Computed values

Tc2P3 (C2/m), (100) surface, 15.3 Å film | r²SCAN | density of states within about 0.2 eV of the Fermi level 0.398 states/eV per atom
ordered WSe0.5Te1.5 (Pm) | r2SCAN-L | density of states within about 0.2 eV of the Fermi level 0.187 states/eV per atom
Zr5CN4 (Immm), (010) surface, 9.1 Å film | GGA-PBEsol | density of states within about 0.2 eV of the Fermi level 0.340 states/eV per atom
Nb4Mo3Ru2 (P-3m1), (0001) surface, 8.2 Å film | MS-PBEl | density of states within about 0.2 eV of the Fermi level 0.989 states/eV per atom
MnFe2Al3 (P4/mmm), (101) surface, 10.8 Å film | r²SCAN | density of states within about 0.2 eV of the Fermi level 0.570 states/eV per atom | spin polarisation near the Fermi level -1.89 % | largest spin moment on one atom 3.539 μB
Sc6In2N (Fm-3m) | r²SCAN | density of states within about 0.2 eV of the Fermi level 0.976 states/eV per atom
Ca5Pd2 (C2/c), (001) surface, 3.8 Å film | DFT-LDA | density of states within about 0.2 eV of the Fermi level 0.546 states/eV per atom
Zr2NbAg, (110) thin film, about 7 Å thick, with Li for the outermost Ag | HSE | density of states within about 0.2 eV of the Fermi level 1.082 states/eV per atom
Pd8AgTe2 (C2/m), (100) surface, 13.8 Å film | r2SCAN-L | density of states within about 0.2 eV of the Fermi level 0.542 states/eV per atom
TaMo2 (P4/mmm), (110) surface, 9.0 Å film | DFT-LDA (remark: doubtful) | density of states within about 0.2 eV of the Fermi level 0.790 states/eV per atom
RuPt2Ni2Al5 (P4mm), (110) surface, 6.4 Å film | r²SCAN (remark: doubtful) | density of states within about 0.2 eV of the Fermi level 0.421 states/eV per atom
ScAgZn2 (Fm-3m), (110) surface, 18.0 Å film | r2SCAN+SOC | density of states within about 0.2 eV of the Fermi level 0.360 states/eV per atom